DFT results

compound & symmetry & method & result \\
\hline
SrHo2CuO5 & Pnma & r2SCAN+U & principal component of the electric field gradient at the strontium site 7.54 ×10²¹ V/m²; η of the EFG at Sr 0.54; absolute value of eQV_zz/h at the strontium nucleus 55.6 MHz; highest-frequency Sr NQR line 9.05 MHz; principal component of the electric field gradient at the copper site -13.6 ×10²¹ V/m²; η of the EFG at Cu 0.02 \\
CsAlH5As3O12 & Cc & r2SCAN & principal component of the electric field gradient at the cesium site 11.5 ×10²¹ V/m²; η of the EFG at Cs 0.60; absolute value of eQV_zz/h at the cesium nucleus 0.953 MHz; highest-frequency Cs NQR line 0.197 MHz; principal component of the electric field gradient at the aluminum site 0.75 ×10²¹ V/m²; η of the EFG at Al 0.83 \\
BaPd2SnSb & P21/m & r2SCAN & principal component of the electric field gradient at the barium site 2.26 ×10²¹ V/m²; η of the EFG at Ba 0.08; absolute value of eQV_zz/h at the barium nucleus 12.9 MHz; highest-frequency Ba NQR line 6.45 MHz; principal component of the electric field gradient at the tin site -13.5 ×10²¹ V/m²; η of the EFG at Sn 0.04 \\
La3Ru2Sn3 & C2/m & r2SCAN & principal component of the electric field gradient at the ruthenium site 17.0 ×10²¹ V/m²; η of the EFG at Ru 0.42; absolute value of eQV_zz/h at the ruthenium nucleus 189 MHz; highest-frequency Ru NQR line 54.8 MHz \\